Calculated properties

optB88-vdW//rev-vdW-DF2 predicts that SiF2N(CH3)2* → SiFN(CH3)2* + F* on the Mo/Si-terminated (110) surface of tetragonal MoSi2 (remark: the same calculation in rev-vdW-DF2 missed its lab check) has a transition-state energy relative to the adsorbed reactant of 1.10 eV.
PBEsol on HSE06 geometries gives Ta on Hf's site next to Y on Hf's site in HfO2 (space group Pca21) (charge +1, spin 1/2, about C1 symmetry, nucleus: Hf with 7 O at 2.03 to 2.28 Å, 4.53 Å from the atom with the most spin) (remark: the electron may be partly the host's own) a site spin magnetisation (Voronoi-cell integration) of 0.001 electrons.
HSE06 ΔSCF on r2SCAN+rVV10 geometries gives a Cl atom (bonded to Si of the surface) of reacted BCl3 (split into BCl2F (with F from the slab, with no bond to the surface) and Cl (on Si)) on fluorine-passivated Si(111) surface with one F per outermost Si atom (θ = 0.87 nm⁻²) (remark: not checked against measurements; an idealized termination; other products may be lower) a Cl 2p3/2 core-level shift (CLS) from the line of Cl bound to B in gas-phase BCl3 of -1.55 eV.
G0W0@ωB97X-D3(BJ)//ωB97X-D3(BJ) gives gaseous Hf(NMe2)3(OiPr) (name: tris(dimethylamido)(isopropoxo)hafnium) (remark: not checked against measurements) a binding energy of occupied level 13, counted from the highest, with levels of like energy grouped of 19.0 eV, a binding energy of occupied level 14, counted from the highest, with levels of like energy grouped of 19.6 eV, a binding energy of occupied level 15, counted from the highest, with levels of like energy grouped of 22.5 eV, a binding energy of occupied level 16, counted from the highest, with levels of like energy grouped of 24.1 eV, a binding energy of occupied level 17, counted from the highest, with levels of like energy grouped of 26.8 eV and a binding energy of occupied level 18, counted from the highest, with levels of like energy grouped of 29.6 eV.
r2SCAN with half a core hole gives an O atom (neighbours Zn at 1.97 Å (which has 4 O), In at 2.20 Å (3 O), In at 2.23 Å (6 O), In at 2.41 Å (6 O); 2.62 Å from the defect) at an O vacancy (charge 0; the missing O was bonded to 1 In and 2 Zn; nearest metals In at 1.3 Å, Zn at 1.7 Å, Zn at 2.7 Å, Zn at 2.8 Å and Zn at 3.2 Å) in amorphous phase of In-Ga-Zn-O with 5:1:6 cation stoichiometry (remark: such values missed their lab check; a learned potential made the glass; includes a lasting rearrangement of the glass) a shift in the O K-edge absorption threshold with respect to the same atom without the defect of -0.01 eV and an O K-edge XANES centroid shift (same atom, with defect minus without) of -0.32 eV.
RPBE//rev-vdW-DF2 predicts that the reaction Si3H8* → SiH3SiH2* + SiH3* on Si-terminated NiSi2(111) precovered with 1.7 PF3 per nm² (1.15 nm² cell) (remark: any barrier to entering the layer is left out; only an estimate, as no saddle converged) has a transition-state energy referenced to the vapour-phase reactant of 1.35 eV.
rev-vdW-DF2 predicts that an ordered monolayer of the amine C4H11N (R-NH2 → RNH2*, R = butyl) on bare Au(111) surface (molecules packed at 4.58 per nm², 1 to a cell) (remark: this kind of calculation missed its lab check; such changes were mostly too negative; without the herringbone reconstruction) has a work function shift relative to the uncoated surface of -2.71 eV.
rev-vdW-DF2 predicts that the band of the Mo-O stretch of O bonded to Mo (one mode per cell) at the reacting site after the step MoO2Cl2 → MoO2Cl* + Cl* on bare (110) surface of rutile SnO2 (simulation cell of 1.3 nm²) (remark: not checked against measurements; the product may have lower forms) has an infrared band strength per cell for out-of-plane polarisation of 70 km/mol.
HSE06 on r2SCAN geometries predicts that a Ga atom (bonded to 4 O; 3.55 Å from the defect) at an O vacancy with one H 2.1 Å away (charge -1; as H on metal; the missing O was bonded to 1 Ga and 3 Zn; the metals nearest to the vacant site are Ga at 1.7 Å, Zn at 1.8 Å, Zn at 2.0 Å, Zn at 2.6 Å and Zn at 2.7 Å) in a-InGaZnO4 model prepared by cooling at 270 K/ps (remark: such values missed their lab check; a learned potential made the glass; it may ionize in a larger cell; metals trap two of the electrons, and in HSE06 such forms are almost never as stable as charge +1; includes a lasting rearrangement of the glass; the sign means little, as η is near 1) has a ⁷¹Ga quadrupole coupling constant (C_Q) of -13.4 MHz.
transition-state theory with Eckart tunneling on r2SCAN-D4//ωB97X-D3(BJ) predicts that the gas-phase protolysis Ru(CH3)Cp(CO)2 + N2H4 → Ru(NH2NH)(CH3)(CO)2 + CpH (remark: the same calculation in ωB97M-V missed its lab check on rates) has a log10 k_HPL at 100 °C (k in cm³/molecule/s) of -25.5, a log10 k_HPL at 200 °C (k in cm³/molecule/s) of -22.6, a log10 k_HPL at 300 °C (k in cm³/molecule/s) of -21.2 and a log10 k_HPL at 400 °C (k in cm³/molecule/s) of -20.2.
r2SCAN predicts that F bound to the Al vacancy in Ti2AlC (space group P63/mmc, hexagonal) (F at a site neighboring 3 Ti) (remark: rough, from a coarse k-mesh) has a relaxation volume ΔV_rel of -0.7 Å^3.
ωB97M-V//ωB97X-D3(BJ) gives the exit-channel complex of the gas-phase MoCl5 + In(CH3)3 → Mo(CH3)Cl4 + In(CH3)2Cl ligand exchange (multiplicity: doublet) (remark: not checked against measurements) a ΔH(298 K) relative to separated reactants of -167.1 kJ/mol.